Calculated properties

Within ωB97M-V/SMD//B3LYP-D4, the transition state for hydrolysis of the Nb-O bond of the NbO(OH)2-ONbO(OH)2 cluster model of Nb2O5 in water (3 further explicit waters, in pure water, hydrolysis; at this point: Nb-O breaks) is found to have a bond order (Wiberg) of the Nb–O linkage to the departing fragment of 0.04.